We ran HSE06 on In substituting for Pd in Pd2Sn3 (space group P63/mmc) (1 in 12) and found that its density of states within about 0.4 eV of the Fermi level is 0.322 states/eV per atom.
When a (100)-oriented slab of KNa2O4V (~14 Å thick, indexed on the ordered crystal's axes) is calculated with LDA, the ionization potential is 6.33 eV.